Crystal & Space group & Case & Functional & Remark & Result \\
\hline
AlB$_{3}$N$_{2}$P$_{2}$ & P3m1 & under biaxial strain of +1.2% in the (0001) plane & GFN1-xTB (tight binding) & - & DOS within ~0.2 eV of E$_{F}$ 0.171 states/eV per atom; total energy per atom referenced to zero strain 5.916 meV per atom; mean biaxial stress (tension positive) 6.858 GPa \\
AgAu$_{2}$Bi & P$\bar{6}$m2 & same cell size and shape as Au$_{2}$AgSn & DFT-PBEsol & doubtful & ⟨v$_{F}$⟩ 8.821 10⁵ m/s \\
K5Co2FeO6 & I-42d & - & PBE+U & - & lattice parameter a 8.526 Å; lattice parameter c 14.15 Å \\
Ge$_{2}$NiZnZr$_{2}$ & Immm & under biaxial strain of -1.6% in the (010) plane & DFT-PBEsol & - & DOS within ~0.2 eV of E$_{F}$ 0.429 states/eV per atom; total energy per atom referenced to zero strain 7.482 meV per atom; mean biaxial stress (tension positive) -4.593 GPa \\